DFT results

| Crystal | System | Method | Remark | Result |
|---|---|---|---|---|
| amorphous InGaZnO$_{4}$ generated with a cooling rate of 3 K/ps | In atom (neighbours O at 2.12, 2.13, 2.13, 2.16 and 2.23 Å; nearest metal Ga at 3.11 Å; 5.22 Å from the defect) at an O vacancy (charge +1; the missing O was bonded to 1 In, 1 Ga and 1 Zn; nearest metals In at 2.0 Å, Zn at 2.0 Å, Ga at 2.6 Å, Ga at 3.2 Å and In at 3.8 Å) | r2SCAN | a learned potential made the glass; it may ionize in a larger cell; this form is never the stable one in HSE06 | spin-up minus spin-down s-electron count in the atomic PAW sphere 0.003 electrons; p-orbital spin population in the atom's PAW sphere 0.001 electrons; local d spin magnetization in the PAW sphere 0.000 electrons |
| amorphous In-Zn-O with In:Zn = 1:2 | Zn atom (neighbours O at 1.91, 1.95, 1.99 and 2.02 Å; nearest metal Zn at 2.91 Å; 2.35 Å from the defect) at interstitial H (charge 0; as H on metal; nearest metals Zn at 1.7 Å, In at 2.2 Å, Zn at 2.3 Å, Zn at 2.7 Å and In at 3.2 Å) | HSE06 on r2SCAN geometries | a learned potential made the glass; the structure isn't a minimum in HSE06; this form is never the stable one in HSE06 | spin-up minus spin-down s-electron count in the atomic PAW sphere -0.002 electrons; p-orbital spin population in the atom's PAW sphere -0.003 electrons; local d spin magnetization in the PAW sphere 0.009 electrons |
| amorphous Ga-Zn-O with Ga:Zn = 2:1 | O atom (neighbours Ga at 1.86 Å (which has 4 O), Ga at 1.86 Å (4 O), Ga at 1.99 Å (4 O); 2.73 Å from the defect) at an O vacancy (charge +1; the missing O was bonded to 2 Ga and 1 Zn; nearest metals Zn at 1.6 Å, Ga at 1.7 Å, Ga at 3.1 Å, Ga at 3.3 Å and Ga at 3.3 Å) | LAK on r2SCAN geometries | a learned potential made the glass; this form is never the stable one in HSE06 | spin-up minus spin-down s-electron count in the atomic PAW sphere 0.012 electrons; p-orbital spin population in the atom's PAW sphere 0.051 electrons |
| amorphous In-Ga-O with In:Ga = 1:2 | O atom (neighbours Ga at 1.93 Å (which has 6 O), Ga at 1.97 Å (5 O), Ga at 2.20 Å (4 O), In at 2.21 Å (6 O); 3.07 Å from the defect) at an O vacancy holding one H (charge 0; as H on metal; the missing O was bonded to 2 In and 1 Ga; nearest metals In at 1.8 Å, Ga at 1.9 Å, In at 2.4 Å, Ga at 3.2 Å and Ga at 3.3 Å) | LAK on r2SCAN geometries | a learned potential made the glass; it may ionize in a larger cell; this form is never the stable one in HSE06 | spin-up minus spin-down s-electron count in the atomic PAW sphere 0.006 electrons; p-orbital spin population in the atom's PAW sphere 0.049 electrons |
| amorphous multicomponent oxide with In, Ga and Zn cations in a mole ratio of 1:1:2 | H atom (neighbours Zn at 1.78 Å (which has 5 O); nearest O at 2.14 and 2.38 Å) with the most spin in its sphere at interstitial H (charge 0; as H on metal; nearest metals Zn at 1.8 Å, Ga at 2.7 Å, Zn at 2.9 Å, In at 2.9 Å and In at 3.2 Å) | r2SCAN | a learned potential made the glass; the structure isn't a minimum in HSE06; this form is never the stable one in HSE06 | spin-up minus spin-down s-electron count in the atomic PAW sphere 0.279 electrons |
| amorphous In-Ga-Zn oxide (In:Ga:Zn = 1:2:1) | Zn atom (neighbours O at 1.93, 1.93 and 2.08 Å; nearest metal Ga at 2.81 Å; 2.14 Å from the defect) at an O vacancy holding one H (charge 0; as H on metal; the missing O was bonded to 2 Ga and 1 Zn; nearest metals Ga at 1.6 Å, Zn at 2.1 Å, Ga at 2.3 Å, Ga at 3.1 Å and Zn at 3.1 Å) | r2SCAN | a learned potential made the glass; this form is never the stable one in HSE06 | spin-up minus spin-down s-electron count in the atomic PAW sphere 0.050 electrons; p-orbital spin population in the atom's PAW sphere 0.052 electrons; local d spin magnetization in the PAW sphere 0.012 electrons |
| amorphous In-Ga-Zn oxide (In:Ga:Zn = 5:1:3) | H atom (neighbours Ga at 1.68 Å (which has 3 O), In at 2.13 Å (5 O); nearest O at 2.74 and 2.75 Å) at an O vacancy holding one H (charge 0; as H on metal; the missing O was bonded to 2 In, 1 Ga and 1 Zn; nearest metals Ga at 2.0 Å, In at 2.1 Å, In at 2.2 Å, Zn at 2.4 Å and In at 3.4 Å) | LAK on r2SCAN geometries | a learned potential made the glass; this form is never the stable one in HSE06 | spin-up minus spin-down s-electron count in the atomic PAW sphere 0.020 electrons |
| amorphous Ga-Zn oxide (Ga:Zn = 5:1) | O atom (neighbours Ga at 1.89 Å (which has 5 O), Ga at 1.91 Å (3 O), Ga at 2.03 Å (5 O), Zn at 2.38 Å (5 O); 2.5 Å from the defect) at an O vacancy holding two H (charge +1; as H2; the missing O was bonded to 3 Ga; nearest metals Ga at 1.7 Å, Ga at 2.6 Å, Ga at 2.8 Å, Ga at 2.9 Å and Ga at 3.4 Å) | LAK on r2SCAN geometries | a learned potential made the glass; this form is never the stable one in HSE06 | spin-up minus spin-down s-electron count in the atomic PAW sphere 0.007 electrons; p-orbital spin population in the atom's PAW sphere 0.052 electrons |
| amorphous multicomponent oxide with In, Ga and Zn cations in a mole ratio of 1:1:4 | O atom (neighbours Ga at 1.83 Å (which has 3 O), Zn at 1.94 Å (4 O), Zn at 1.99 Å (4 O), In at 2.53 Å (5 O); 2.96 Å from the defect) at an O vacancy (charge +1; the missing O was bonded to 1 Ga and 2 Zn; nearest metals Ga at 1.7 Å, Zn at 1.9 Å, Zn at 2.8 Å, Ga at 3.3 Å and Zn at 3.4 Å) | HSE06 on r2SCAN geometries | a learned potential made the glass; this form is never the stable one in HSE06 | spin-up minus spin-down s-electron count in the atomic PAW sphere 0.004 electrons; p-orbital spin population in the atom's PAW sphere 0.058 electrons |
| amorphous In-Zn-O with In:Zn = 1:3 | O atom (neighbours Zn at 1.90 Å (which has 3 O), Zn at 1.96 Å (4 O), Zn at 2.07 Å (4 O), In at 2.23 Å (6 O); 2.18 Å from the defect) at an O vacancy (charge +1; the missing O was bonded to 1 In and 3 Zn; nearest metals Zn at 1.9 Å, Zn at 2.0 Å, Zn at 2.1 Å, In at 2.2 Å and Zn at 3.1 Å) | HSE06 on r2SCAN geometries | a learned potential made the glass; it may ionize in a larger cell; this form is never the stable one in HSE06 | spin-up minus spin-down s-electron count in the atomic PAW sphere 0.005 electrons; p-orbital spin population in the atom's PAW sphere 0.049 electrons |
| amorphous In-Ga-O with In:Ga = 1:5 | H atom (neighbours Ga at 1.57 Å (which has 3 O), In at 2.10 Å (5 O); nearest O at 2.56 and 2.56 Å) at an O vacancy holding one H (charge 0; as H on metal; the missing O was bonded to 1 In and 2 Ga; nearest metals Ga at 1.8 Å, In at 2.1 Å, Ga at 2.7 Å, Ga at 3.5 Å and Ga at 3.6 Å) | HSE06 on r2SCAN geometries | a learned potential made the glass; it may ionize in a larger cell; this form is never the stable one in HSE06 | spin-up minus spin-down s-electron count in the atomic PAW sphere 0.003 electrons |
| amorphous In-Ga-Zn oxide (In:Ga:Zn = 1:3:2) | H atom (neighbours Ga at 1.71 Å (which has 3 O), In at 1.99 Å (5 O); nearest O at 2.65 and 2.70 Å) at an O vacancy holding one H (charge 0; as H on metal; the missing O was bonded to 1 In and 2 Ga; nearest metals Ga at 1.6 Å, Ga at 1.9 Å, In at 2.5 Å, Zn at 3.3 Å and In at 3.5 Å) | LAK on r2SCAN geometries | a learned potential made the glass; it may ionize in a larger cell; this form is never the stable one in HSE06 | spin-up minus spin-down s-electron count in the atomic PAW sphere 0.039 electrons |
| amorphous Ga-Zn-O with Ga:Zn = 1:1 | O atom (neighbours Ga at 1.85 Å (which has 4 O), Zn at 2.02 Å (4 O), Zn at 2.05 Å (4 O), Zn at 2.15 Å (5 O); 2.3 Å from the defect) at interstitial H (charge 0; as H on metal; nearest metals Zn at 1.8 Å, Zn at 1.9 Å, Ga at 2.5 Å, Ga at 3.2 Å and Zn at 3.5 Å) | HSE06 on r2SCAN geometries | a learned potential made the glass; the structure isn't a minimum in HSE06; this form is never the stable one in HSE06 | spin-up minus spin-down s-electron count in the atomic PAW sphere 0.007 electrons; p-orbital spin population in the atom's PAW sphere 0.167 electrons |
| glassy Ga$_{2}$O$_{3}$ | Ga atom (neighbours O at 1.90, 1.94, 1.95, 1.97 and 1.98 Å; nearest metal Ga at 2.76 Å; 4.47 Å from the defect) at an O vacancy (charge +1; the missing O was bonded to 3 Ga; nearest metals Ga at 1.9 Å, Ga at 2.3 Å, Ga at 2.9 Å, Ga at 3.2 Å and Ga at 3.5 Å) | HSE06 on r2SCAN geometries | a learned potential made the glass; this form is never the stable one in HSE06 | spin-up minus spin-down s-electron count in the atomic PAW sphere 0.001 electrons; p-orbital spin population in the atom's PAW sphere -0.001 electrons; local d spin magnetization in the PAW sphere 0.000 electrons |
| amorphous multicomponent oxide with In, Ga and Zn cations in a mole ratio of 4:2:3 | In atom (neighbours O at 2.06, 2.16, 2.18 and 2.29 Å; nearest metal Zn at 3.00 Å; 2.11 Å from the defect) with the most spin in its sphere at an O vacancy (charge +1; the missing O was bonded to 3 In and 1 Zn; nearest metals Zn at 2.0 Å, In at 2.1 Å, In at 2.6 Å, In at 3.1 Å and Zn at 3.6 Å) | r2SCAN | a learned potential made the glass; it may ionize in a larger cell; this form is never the stable one in HSE06 | spin-up minus spin-down s-electron count in the atomic PAW sphere 0.083 electrons; p-orbital spin population in the atom's PAW sphere 0.042 electrons; local d spin magnetization in the PAW sphere 0.008 electrons |
| amorphous In-Ga-Zn oxide (In:Ga:Zn = 1:3:6) | O atom (neighbours Ga at 1.89 Å (which has 3 O), Zn at 1.95 Å (4 O), Zn at 1.98 Å (3 O), Zn at 2.24 Å (5 O); 2.9 Å from the defect) at an O vacancy (charge +1; the missing O was bonded to 2 Ga and 2 Zn; nearest metals Ga at 1.8 Å, Zn at 2.2 Å, Zn at 2.4 Å, Ga at 3.0 Å and Zn at 3.1 Å) | r2SCAN | a learned potential made the glass; it may ionize in a larger cell; this form is never the stable one in HSE06 | spin-up minus spin-down s-electron count in the atomic PAW sphere 0.009 electrons; p-orbital spin population in the atom's PAW sphere 0.065 electrons |
| amorphous multicomponent oxide with In, Ga and Zn cations in a mole ratio of 3:1:2 | Zn atom (neighbours O at 1.87, 1.91, 2.07 and 2.23 Å; H at 1.96 Å; nearest metal Zn at 2.88 Å; 1.96 Å from the defect) at an O vacancy holding two H (charge +1; as two H on metals; the missing O was bonded to 2 In, 1 Ga and 1 Zn; nearest metals In at 2.1 Å, In at 2.1 Å, Ga at 2.3 Å, Zn at 2.8 Å and Ga at 3.3 Å) | HSE06 on r2SCAN geometries | a learned potential made the glass; this form is never the stable one in HSE06 | spin-up minus spin-down s-electron count in the atomic PAW sphere -0.011 electrons; p-orbital spin population in the atom's PAW sphere -0.003 electrons; local d spin magnetization in the PAW sphere 0.044 electrons |
| amorphous multicomponent oxide with In, Ga and Zn cations in a mole ratio of 2:3:1 | O atom (neighbours Ga at 1.86 Å (which has 4 O), In at 2.13 Å (6 O), In at 2.18 Å (5 O); 3.17 Å from the defect) at an O vacancy (charge +1; the missing O was bonded to 1 In, 2 Ga and 1 Zn; nearest metals Ga at 1.8 Å, Ga at 2.3 Å, In at 2.3 Å, Zn at 2.8 Å and Ga at 3.4 Å) | r2SCAN | a learned potential made the glass; this form is never the stable one in HSE06 | spin-up minus spin-down s-electron count in the atomic PAW sphere 0.003 electrons; p-orbital spin population in the atom's PAW sphere 0.048 electrons |
| amorphous Ga-Zn-O with Ga:Zn = 1:5 | O atom (neighbours Ga at 1.85 Å (which has 3 O), Ga at 1.88 Å (4 O), Zn at 1.93 Å (4 O); 3.45 Å from the defect) at an O vacancy (charge +1; the missing O was bonded to 1 Ga and 2 Zn; nearest metals Ga at 1.8 Å, Zn at 2.0 Å, Zn at 2.7 Å, Zn at 2.8 Å and Zn at 2.8 Å) | LAK on r2SCAN geometries | a learned potential made the glass; this form is never the stable one in HSE06 | spin-up minus spin-down s-electron count in the atomic PAW sphere 0.005 electrons; p-orbital spin population in the atom's PAW sphere 0.049 electrons |
| amorphous multicomponent oxide with In, Ga and Zn cations in a mole ratio of 1:4:1 | O atom (neighbours Ga at 1.85 Å (which has 5 O), Ga at 2.03 Å (4 O), Zn at 2.04 Å (5 O), In at 2.15 Å (6 O); 2.8 Å from the defect) at an O vacancy (charge +1; the missing O was bonded to 2 Ga; nearest metals Ga at 1.9 Å, Ga at 2.4 Å, Zn at 2.7 Å, Ga at 2.9 Å and Zn at 3.0 Å) | r2SCAN | a learned potential made the glass; this form is never the stable one in HSE06 | spin-up minus spin-down s-electron count in the atomic PAW sphere 0.008 electrons; p-orbital spin population in the atom's PAW sphere 0.044 electrons |
| amorphous multicomponent oxide with In, Ga and Zn cations in a mole ratio of 4:1:1 | In atom (neighbours O at 2.08, 2.11, 2.12, 2.16 and 2.18 Å; nearest metal In at 3.09 Å; 2.73 Å from the defect) at interstitial H (charge 0; as H on metal; nearest metals Zn at 1.7 Å, In at 2.7 Å, In at 2.7 Å, In at 2.8 Å and In at 3.0 Å) | HSE06 on r2SCAN geometries | a learned potential made the glass; this form is never the stable one in HSE06 | spin-up minus spin-down s-electron count in the atomic PAW sphere -0.002 electrons; p-orbital spin population in the atom's PAW sphere -0.002 electrons; local d spin magnetization in the PAW sphere 0.000 electrons |
| amorphous multicomponent oxide with In, Ga and Zn cations in a mole ratio of 3:2:1 | Zn atom (neighbours O at 1.95, 1.97, 1.98 and 2.03 Å; H at 1.67 Å; nearest metal In at 3.04 Å; 1.67 Å from the defect) at interstitial H (charge 0; as H on metal; nearest metals Zn at 1.7 Å, Zn at 2.3 Å, Ga at 2.9 Å, Ga at 3.2 Å and Ga at 3.3 Å) | r2SCAN | a learned potential made the glass; the structure isn't a minimum in HSE06; this form is never the stable one in HSE06 | spin-up minus spin-down s-electron count in the atomic PAW sphere -0.005 electrons; p-orbital spin population in the atom's PAW sphere 0.006 electrons; local d spin magnetization in the PAW sphere 0.118 electrons |
| amorphous multicomponent oxide with In, Ga and Zn cations in a mole ratio of 2:1:2 | In atom (neighbours O at 2.08, 2.09, 2.12, 2.24 and 2.29 Å; nearest metal Zn at 3.15 Å; 4.44 Å from the defect) at an O vacancy (charge +1; the missing O was bonded to 3 In and 1 Ga; nearest metals Ga at 1.8 Å, In at 2.4 Å, In at 2.4 Å, In at 2.5 Å and Ga at 3.6 Å) | HSE06 on r2SCAN geometries | a learned potential made the glass; this form is never the stable one in HSE06 | spin-up minus spin-down s-electron count in the atomic PAW sphere 0.003 electrons; p-orbital spin population in the atom's PAW sphere 0.000 electrons; local d spin magnetization in the PAW sphere 0.000 electrons |
| amorphous In-Ga-Zn oxide (In:Ga:Zn = 2:2:1) | Zn atom (neighbours O at 1.99, 2.02, 2.03 and 2.07 Å; H at 2.06 Å; nearest metal Zn at 2.92 Å; 2.06 Å from the defect) at interstitial H (charge 0; as H on metal; nearest metals Zn at 2.0 Å, Zn at 2.1 Å, Ga at 2.8 Å, Zn at 2.9 Å and Ga at 3.0 Å) | HSE06 on r2SCAN geometries | a learned potential made the glass; this form is never the stable one in HSE06 | spin-up minus spin-down s-electron count in the atomic PAW sphere -0.003 electrons; p-orbital spin population in the atom's PAW sphere 0.005 electrons; local d spin magnetization in the PAW sphere 0.021 electrons |